Simulation summary

With PBE, we obtain for a (11-20)-oriented surface of geikielite (magnesium titanium trioxide) (R-3) (t$_{film}$ = 7.6 Å) a surface energy σ of 1.22 J/m². With PBE, we obtain for a (11-20)-oriented TaVN$_{2}$ surface (P-6m2) (t$_{film}$ = 8.5 Å) (remark: doubtful: it includes the strain energy of another functional's geometry) a surface energy σ of 2.91 J/m². Calculations on a (10-11)-oriented AgAl surface (R-3m) (t$_{film}$ = 10.2 Å) with PW91 yield a surface energy σ of 0.87 J/m². With PET-OMat-S (machine-learned potential), we obtain for a (1 1 0)-oriented ZrCrRu$_{2}$ surface (P4/mmm) (t$_{film}$ = 4.5 Å) a surface energy σ of 1.82 J/m².